DFT results

formula & space group & system & method & remark & surface formation energy [J m-2] \\
\hline
SrAl2O4 & P21/m & (001) surface & r2SCAN meta-GGA & - & 1.1 \\
Cd$_{2}$Ge$_{2}$AsP$_{3}$ (30$\bar{1}$) & C2, monoclinic & - & r2SCAN meta-GGA & - & 0.7 \\
α-Ga$_{4}$GeO$_{8}$ (20$\bar{1}$) & C2/m, monoclinic & - & r2SCAN meta-GGA & - & 0.9 \\
MnPd$_{12}$Bi$_{3}$ (101) & P4/mmm, tetragonal & - & r2SCAN meta-GGA & - & 1.4 \\
ZrGe2O6 & P42/mnm & (101) surface & r²SCAN+rVV10 & - & 0.8 \\
Hg$_{2}$SiF$_{5}$ (010) & Cm, monoclinic & - & r²SCAN+rVV10 & - & 0.3 \\
galaxite (manganese aluminum oxide) & - & (100) facet & r²SCAN+U & - & 1.5 \\
GeSiSe$_{3}$ (100) & P2$_{1}$/c, monoclinic & - & r²SCAN+D4 & - & 0.1 \\
Cu$_{2}$BeGeTe$_{4}$ (101) & I$\bar{4}$, tetragonal & - & r²SCAN+rVV10 & - & 0.6 \\
Mg$_{2}$IrCu$_{3}$ (10$\bar{1}$1) & R$\bar{3}$m, rhombohedral & - & r2SCAN meta-GGA & - & 1.5 \\
Gd$_{2}$(CN$_{2}$)NBr (201) & Cmmm, orthorhombic & - & r2SCAN meta-GGA & - & 0.7 \\
Li$_{2}$(OH)I (111) & Pnma, orthorhombic & - & r²SCAN+rVV10 & - & 0.3 \\
Fe$_{5}$Co (111) & P4/mmm, tetragonal & - & r2SCAN meta-GGA & - & 2.8 \\
NaCrGe$_{2}$O$_{6}$ (110) & C2/c, monoclinic & - & r²SCAN+U & - & 1.0 \\
YAgPb (11$\bar{2}$2) & P$\bar{6}$2m, hexagonal & - & r2SCAN meta-GGA & - & 1.1 \\
ordered Hf$_{0.125}$Zr$_{0.875}$ (20$\bar{2}$1) & P$\bar{6}$m2, hexagonal & - & r2SCAN meta-GGA & - & 1.8 \\
CaMnO3 & Pnma & (010) surface & r²SCAN+U & may be polar & 1.4 \\
Ca$_{3}$MgSe$_{4}$ (310) & Pm$\bar{3}$m, cubic & - & r²SCAN+rVV10 & - & 0.7 \\
Al$_{2}$WO$_{6}$ (20$\bar{2}$1) & P$\bar{3}$1m, trigonal & - & r2SCAN meta-GGA & - & 1.7 \\
AgCdAlTe$_{3}$ (001) & I$\bar{4}$2d, tetragonal & - & r2SCAN meta-GGA & - & 0.3 \\
ThNiGe$_{3}$ (11$\bar{1}$) & P2/m, monoclinic & no spin & r2SCAN meta-GGA & - & 1.1 \\
SrBi$_{4}$S$_{7}$ (001) & Cm, monoclinic & - & r²SCAN+rVV10 & - & 0.3 \\
Cd$_{2}$ZnSe$_{3}$ (010) & Imm2, orthorhombic & - & r²SCAN+rVV10 & - & 0.5 \\
LiNb$_{2}$O$_{5}$ (110) & Cmcm, orthorhombic & - & r2SCAN meta-GGA & - & 0.8 \\